Computed values

Within r²SCAN, LiSb₃O₄I₂ [Amm2] is found to have a shortest Li–O distance of 2.11 Å, a shortest Sb–O distance of 2.15 Å and a shortest Sb–I distance of 3.42 Å.

Cu₂Sb₂S₅ [C2/m] was studied in r2SCAN+rVV10, where its shortest Cu–S distance equals 2.23 Å and its shortest Sb–S distance equals 2.46 Å.

Within r²SCAN, Pt₂RhCoLa₆ [R3] is found to have a shortest La–Co distance of 2.84 Å, a shortest La–Pt distance of 2.93 Å and a shortest La–Rh distance of 2.94 Å.

ordered NbSe₁.₅S₀.₅ [P3̄m1] was studied in r2SCAN+rVV10, where its shortest Nb–S distance equals 2.48 Å and its shortest Nb–Se distance equals 2.60 Å.

Within r2SCAN+rVV10, N2S3Cl2 [P21] is found to have a shortest N–S distance of 1.55 Å and a shortest S–Cl distance of 2.26 Å.

Within r²SCAN, PdHfSc₂ [P4/mmm] is found to have a shortest Sc–Pd distance of 2.84 Å and a shortest Sc–Hf distance of 3.16 Å.

Within r2SCAN+rVV10, LaPoBr [Pnma] is found to have a shortest La–Br distance of 3.14 Å and a shortest La–Po distance of 3.40 Å.

Within r²SCAN, SnTi₈ [I4/mmm] is found to have a shortest Ti–Ti bond length of 2.82 Å and a shortest Ti–Sn distance of 2.94 Å.

orthorhombic Sr2Ge [Pnma] was studied in r²SCAN, where its shortest Sr–Ge distance equals 3.18 Å.

TaZrBa₂S₆ [P2₁/c] was studied in r²SCAN, where its shortest Ta–S distance equals 2.44 Å, its shortest Zr–S distance equals 2.54 Å and its shortest Ba–S distance equals 3.21 Å.

Within r2SCAN+U, Bi2Fe2Al2O9 [Pbam] is found to have a shortest Al–O distance of 1.73 Å, a shortest Fe–O distance of 1.96 Å and a shortest Bi–O distance of 2.15 Å.

Within r²SCAN, Au₃Ca₂Sb [Fmmm] is found to have a shortest Au–Sb distance of 2.70 Å, a shortest Au–Au bond length of 2.71 Å and a shortest Ca–Au distance of 3.24 Å.

Rb₄TeI₇ [C2/m] was studied in r2SCAN+rVV10, where its shortest Te–I distance equals 2.96 Å, its shortest I–I bond length equals 3.08 Å and its shortest Rb–I distance equals 3.51 Å.

AgNi₂Hf₂ [P4/mbm] was studied in r²SCAN, where its shortest Ni–Ni bond length equals 2.52 Å, its shortest Hf–Ni distance equals 2.61 Å and its shortest Ni–Ag distance equals 2.79 Å.

Ir₂RhMg₃Y₂La [Amm2] was studied in r²SCAN, where its shortest Mg–Rh distance equals 2.66 Å, its shortest Mg–Ir distance equals 2.76 Å, its shortest Y–Ir distance equals 2.98 Å and its shortest La–Ir distance equals 3.02 Å.

Cd₂Ag₃Sr [P6/mmm] was studied in r²SCAN, where its shortest Ag–Cd distance equals 2.86 Å and its shortest Sr–Cd distance equals 3.38 Å.

Nb₃TeAt₇ [P3m1] was studied in r2SCAN+rVV10, where its shortest Nb–Te distance equals 2.71 Å and its shortest Nb–At distance equals 2.84 Å.

NaNpO₄H₂ [P2₁2₁2₁] was studied in r²SCAN, where its shortest O–H distance equals 0.97 Å, its shortest Np–O distance equals 1.87 Å and its shortest Na–O distance equals 2.32 Å.

Within r²SCAN, Al₂CuNi₃Ti₂ [P3m1] is found to have a shortest Ni–Al distance of 2.37 Å, a shortest Cu–Al distance of 2.45 Å and a shortest Ti–Ni distance of 2.49 Å.

La2Rh3ZnSn4 [P-4m2] was studied in r²SCAN, where its shortest Rh–Sn distance equals 2.58 Å, its shortest Zn–Sn distance equals 2.68 Å and its shortest La–Sn distance equals 3.45 Å.

GaNi₃Y₄ [Pmm2] was studied in r²SCAN, where its shortest Ni–Ni bond length equals 2.54 Å, its shortest Ni–Ga distance equals 2.58 Å and its shortest Y–Ni distance equals 2.80 Å.

BaLaSi2 [Amm2] was studied in r²SCAN, where its shortest Si–Si bond length equals 2.48 Å, its shortest La–Si distance equals 3.20 Å and its shortest Ba–Si distance equals 3.32 Å.

Within r²SCAN, CrYGe₃ [P6₃/mmc] is found to have a shortest Cr–Ge distance of 2.51 Å, a shortest Ge–Ge bond length of 2.51 Å and a shortest Y–Ge distance of 3.05 Å.

NH₄TlCl₃ [P1] was studied in r2SCAN+rVV10, where its shortest N–H distance equals 1.03 Å, its shortest H–Cl distance equals 2.23 Å and its shortest Tl–Cl distance equals 2.51 Å.

Within r²SCAN, TiBaLi₂S₄ [I4̄2m] is found to have a shortest Ti–S distance of 2.27 Å, a shortest Li–S distance of 2.53 Å and a shortest Ba–S distance of 3.19 Å.

Within r2SCAN+rVV10, C₂H₁₀BGa [P2₁2₁2₁] is found to have a shortest C–H distance of 1.09 Å, a shortest B–H distance of 1.20 Å and a shortest Ga–H distance of 1.88 Å.

Y₂KI₇ [Cmmm] was studied in r2SCAN+rVV10, where its shortest Y–I distance equals 2.98 Å and its shortest K–I distance equals 4.08 Å.

C₁₂H₁₀CuN₆O₃ [P1̄] was studied in r2SCAN+rVV10, where its shortest O–H distance equals 0.97 Å, its shortest C–H distance equals 1.08 Å, its shortest N–N bond length equals 1.16 Å, its shortest C–O distance equals 1.23 Å, its shortest C–N distance equals 1.33 Å and its shortest Cu–N distance equals 1.95 Å.

Within r2SCAN+rVV10, Ga₂PdBr₆Cl₂ [C2/m] is found to have a shortest Ga–Cl distance of 2.13 Å, a shortest Ga–Br distance of 2.29 Å and a shortest Pd–Br distance of 2.46 Å.

Within r2SCAN+U, NiAgK₂Cl₆ [I4/m] is found to have a shortest Ni–Cl distance of 2.35 Å, a shortest Ag–Cl distance of 2.47 Å and a shortest K–Cl distance of 3.23 Å.

Co₂YBC [Cmcm] was studied in r²SCAN, where its shortest Co–C distance equals 1.75 Å, its shortest Co–B distance equals 2.22 Å and its shortest Y–C distance equals 2.45 Å.

Within r2SCAN+rVV10, Tl2NpCl6 [P21/c] is found to have a shortest Np–Cl distance of 2.60 Å and a shortest Tl–Cl distance of 3.21 Å.